First-principles data

Calculations on AlMe2(OiPr) adsorbed on fluorinated α-Al2O3(0001), with 15.3 bridging F per nm² (coverage 0.73 per nm², intact) with r2SCAN+rVV10 yield a deformation energy of the surface of 0.02 eV, a deformation energy of the adsorbate of 0.04 eV, an interaction energy of the deformed adsorbate and surface of -0.59 eV and a nonlocal dispersion term of the adsorption energy of -0.40 eV.

With DFT (r2SCAN), we obtain for an O atom (bonded to 1 In, 1 Ga and 1 Zn; to 2 In and 1 Ga without the defect; 3.33 Å from the defect) at interstitial H (charge -1; as a hydroxyl; nearest metals Ga at 2.4 Å, In at 2.6 Å, Ga at 2.7 Å, Zn at 2.8 Å and In at 3.3 Å) in a-InGaZnO₄ (remark: such values missed their lab check; a learned potential made the glass; it may ionize in a larger cell; metals trap two of the electrons, and in HSE06 such forms are almost never as stable as charge +1) a quadrupole coupling C_Q of ¹⁷O of 3.32 MHz and a field-gradient asymmetry η of 0.62.

With DFT (PBEsol), we obtain for diffusion of the Al vacancy along the coincidence interface of RuAl(110) with Ta-terminated WC-type TaN(0001) (matched at 6:10 surface cells, rotated by 24.7°, TaN strained by 1.6% and -0.5%) (remark: the same calculation in r2SCAN missed its lab check; an idealized interface; not relaxed in its magnetic state) a segregation energy from the same defect in bulk RuAl (negative if bound) of -1.15 eV.

Calculations on the conversion of W(C₆H₆)₂(g) + 2 SiCl₄(g) + 4 H₂(g) into WSi₂(s) + 2 C₆H₆(g) + 8 HCl(g) with RPBE//rev-vdW-DF2 (remark: this method missed its lab check, putting depositions too far uphill) yield an electronic reaction energy of 1.67 eV, a reaction free energy with each gas at 1 bar (200 °C) of -0.62 eV, a reaction free energy with each gas at 1 bar (300 °C) of -1.10 eV and a reaction free energy with each gas at 1 bar (400 °C) of -1.58 eV.

Calculations on the electron-induced dipolar dissociation of gaseous BOCl into O⁻ and BCl⁺ with r2SCAN-D4//ωB97X-D3(BJ) (remark: not checked against measurements) yield a thermochemical threshold energy at 0 K of 16.45 eV.

With r2SCAN+rVV10, we obtain for a C atom (in a molecule with no bond to the surface; bonded to 3 H and Si; one of 3 alike) of intact adsorbed SiMe3(NMe2) on Si(100)-(2×1), with one OH and one H on each dimer, and every OH on the same side of the row (coverage 0.85 per nm²) a bond length C-H of 1.09 Å, a bond length C-Si of 1.86 Å and a height above the adsorbate-free surface's top heavy atom of 2.8 Å.

With harmonic transition-state theory on optB88-vdW//rev-vdW-DF2, we obtain for the reaction CCHCO* → CHC* + CO* on Ir(211) (remark: the same calculation in rev-vdW-DF2 missed its lab check on barriers) a log10 of the forward rate constant in s⁻¹ (200 °C) of 9.5, a log10 of the forward rate constant in s⁻¹ (300 °C) of 10.2, a log10 of the forward rate constant in s⁻¹ (400 °C) of 10.7 and a log10 of the backward rate constant in s⁻¹ (300 °C, per site at unit coverages) of -2.3.

Calculations on the reaction [C6H6N]* + SiH2I2 → I* + [C6H6N]SiH2I* at a full inhibitor layer of aniline (bound by aniline → C6H6N* + ½ H2; 4.5 per nm²), less one molecule per cell, on pristine TiN(100) (1.78 nm² cell) with rev-vdW-DF2//r2SCAN+rVV10 (remark: not checked against measurements; a product has no bond to the surface, and might desorb; other bonds change too) yield a reaction energy (from the separated reactants to the adsorbed products) of -0.33 eV.

With PBEsol ΔSCF on r2SCAN+rVV10 geometries, we obtain for a surface Co atom (bonded to 7 Si, and to Al of the adsorbate; 0.6 Å below the adsorbate-free surface's top heavy atom) beside reacted AlMe2Cl (split into CH3AlCl (on Co and Si) and CH3 (on Si)) on bare CoSi2(111), ending in a Si-Co-Si trilayer (coverage 0.91 per nm²) (remark: its lab check passed, but had no case like this; its calibration, in a metal, may not carry over; other products may be lower) a core-level Co 2p3/2 binding energy (from the Fermi level, calibrated to one measured line) of 778.56 eV.

Calculations on one extra H2O molecule (intact or dissociated into two OH groups) in amorphous In-Ga-Zn-O (In:Ga:Zn = 2:3:1) (mean over sites beside voids, Fermi level at the conduction band minimum, against water vapour) with DD-PBE0 (remark: a learned potential made the glass; not checked against measurements, and a related check on crystals missed; without dispersion) yield a formation energy (charge 0, as two hydroxyls) of -0.83 eV and a formation energy (charge 0, as a whole molecule) of -0.23 eV.

With DFT (r2SCAN), we obtain for wurtzite-type Al₀.₇₅Sc₀.₂₅N substituted with magnesium on 18.8% of the cation sites and compensating nitrogen vacancies on 6.25% of the nitrogen sites (stress-free, one quasi-random Al27Sc12Mg9N45 cell, single domain) (remark: the same calculation in r2SCAN+rVV10 missed its lab check; uncertain, as one strain is very soft) a piezoelectric constant d33 of 95.7 pm/V, a piezoelectric constant d31 of -29.0 pm/V and a piezoelectric constant d15 of -2.1 pm/V.

With B2GP-PLYP-D3(BJ)//ωB97X-D3(BJ), we obtain for the gas-phase dissociative electron attachment e⁻ + GaMe2F → GaMeF⁻ + CH3 (remark: not checked against measurements) a thermochemical threshold energy at 0 K of 1.58 eV.

Calculations on polar o-HfO₂ (010) (bulk Pmn2_1, free-standing slab, 6 cation layers) (indexed on a 3.4 × 5.1 × 3.8 Å cell, bare) with r2SCAN+rVV10 (remark: not checked against measurements) yield a mean bond length of O bound to 2 cations (at the surface) of 1.98 Å, a mean Bader charge of O bound to 2 cations (at the surface) of -1.25 e, a mean bond length of O bound to 4 cations (at the surface) of 2.21 Å and a mean Bader charge of O bound to 4 cations (at the surface) of -1.35 e.

With hybrid DFT (HSE06), we obtain for a cobalt-for-hafnium substitution in HZO (Pc) (net spin 4 μB at charge +1 and 5 μB at charge 0, in a metastable form at charge +1) (remark: the same atoms are lower as another defect; may be a broken-symmetry spin state; such energies were too low in their lab check) a vertical emission energy if radiative (electron capture at charge +1) of 4.00 eV.

Calculations on wurtzite-type Al₀.₇₅Sc₀.₂₅N substituted with calcium on 6.25% of the cation sites and compensating nitrogen vacancies on 2.08% of the nitrogen sites (stress-free, one quasi-random Al33Sc12Ca3N47 cell) with DFT (LDA) yield a static permittivity perpendicular to c (at fixed strain) of 10.20 and a static permittivity along c (at fixed strain) of 14.81.

With RPBE//rev-vdW-DF2, we obtain for the reaction Ru(chd)(CO)3* → Ru(chd)(CO)2* + CO* on Ru(0001) (chd: 1,3-cyclohexadiene) an activation barrier from the adsorbed reactant of 0.14 eV and an energy of the transition state relative to the gas-phase reactant of -1.05 eV.